Calculated properties

monoclinic ZrO2 (P21/c), Cr on Zr's site, charge 0, spin 1, about C1 symmetry, nucleus: Zr with 7 O at 2.06 to 2.28 Å, 3.27 Å from the atom with the most spin; DD-PBE0 on HSE06 geometries (remark: not checked against measurements); ⁹¹Zr nuclear quadrupole coupling constant (NQCC): -25.9 MHz